Computed values

Task: estimate the rev-vdW-DF2 result for CH₃CH₂I* → C₂H₅* + I* on Rh(111) with 2.5 Me-amd per nm² (1.57 nm² cell, Me-amd: N,N'-dimethylacetamidinate) (remark: this method missed its lab check on clean surfaces' barriers; the clean surface's cell may differ in width).
Answer: transition-state energy relative to that on the clean surface, both referenced to the gas phase 0.29 eV

Task: estimate the r2SCAN+rVV10//rev-vdW-DF2 result for the reaction CH3OH* → CH3* + OH* on Ru(10-15) precovered with 1.8 PhEt per nm² (1.69 nm² cell, PhEt: ethylbenzene) (remark: the same calculation in rev-vdW-DF2 missed its lab check on clean surfaces' barriers; the clean surface was searched harder than the layer; only an estimate, as no saddle converged; the clean surface's cell may differ in width).
Answer: transition-state energy relative to that on the clean surface, both referenced to the gas phase 0.82 eV

Task: estimate the RPBE//rev-vdW-DF2 result for the reaction Ir(CH2CHCH2)(CO)3* → Ir(CH2CHCH)(CO)3* + H* on Ir(211) precovered with 2.2 CH2CHCH2 per nm² (1.82 nm² cell) (remark: it binds differently on the clean surface).
Answer: transition-state energy relative to that on the clean surface, both referenced to the gas phase 0.50 eV

Task: estimate the rev-vdW-DF2 result for CH₃CH₂OH* dissociating into CH₃CH₂O* and H* on Mo (110) precovered with 1.1 methylbenzene per square nanometre (in-plane cell area 1.75 nm²) (remark: this method missed its lab check on clean surfaces' barriers; the clean surface's cell may differ in width).
Answer: transition-state energy relative to that on the clean surface, both referenced to the gas phase 0.05 eV

Task: estimate the optB88-vdW//rev-vdW-DF2 result for Si₂H₆(ad) → SiH₃SiH₂(ad) + H(ad) on NiSi(111) (Ni/Si-terminated) with dmap precoverage 1.9 nm⁻² (1.54 nm² cell, dmap: 1-dimethylamino-2-propoxide) (remark: the same calculation in rev-vdW-DF2 missed its lab check on clean surfaces' barriers; the layer has a lower arrangement that the search missed; the surface itself rearranges; the clean surface's cell may differ in width; the clean surface's value is doubtful).
Answer: transition-state energy relative to that on the clean surface, both referenced to the gas phase 0.02 eV

Task: estimate the optB88-vdW//rev-vdW-DF2 result for H loss from SiH₃CH₃* to form SiH₂CH₃* and H* on the Si-terminated (111) facet of C54-type TiSi₂ already bearing 17.6 Ti adatoms per nm² (in-plane cell area 1.36 nm²) (remark: the same calculation in rev-vdW-DF2 missed its lab check on clean surfaces' barriers; the program warned about an electronic state; it binds differently on the clean surface; the clean surface's value is doubtful).
Answer: transition-state energy relative to that on the clean surface, both referenced to the gas phase -1.75 eV